An F atom (bonded to Si; accepting an H bond from O) of intact adsorbed SiF2 on a-SiO2 with OH coverage of 4.1 nm⁻² (coverage 0.69 per nm²) was studied in PBEsol ΔSCF on r2SCAN+rVV10 geometries (remark: its lab check passed, but had no case like this; one small patch, and a learned potential made the glass; the surface is metastable, as it has a lower form; at best metastable, as a reacted form is lower), where its F 1s binding energy (referenced to the vacuum level of the adsorbate-free surface, calibrated to one measured line) equals 691.38 eV.